Simulation summary

| Formula | Space group | System | Method | Result |
|---|---|---|---|---|
| Ge6Se5Te | C2/m | at 4 GPa | r2SCAN meta-GGA | lattice constant a 13.04 Å; lattice constant b 3.942 Å; lattice constant c 11.15 Å; density 6.140 g/cm³; mean distance to the nearest neighbour 2.731 Å; shortest distance from Ge to its first shell of neighbours 2.708 Å |
| C10H6N2O4 | P-1 | at 4.5 GPa | r²SCAN+D3(BJ) | lattice constant a 6.559 Å; lattice constant b 7.039 Å; lattice constant c 8.774 Å; density 1.993 g/cm³; mean distance to the nearest neighbour 1.173 Å; change in volume -16.95 % |
| Al1 Ca8 Cd1 Zn6 | Cmmm | - | r2SCAN meta-GGA | lattice constant a 7.407 Å; lattice constant b 14.80 Å; lattice constant c 7.335 Å; density 3.521 g/cm³; mean distance to the nearest neighbour 3.171 Å |
| La2SiBr2 | P-3m1 | - | rev-vdW-DF2 | lattice constant a 4.385 Å; lattice constant c 9.890 Å; density 4.695 g/cm³; mean distance to the nearest neighbour 3.064 Å |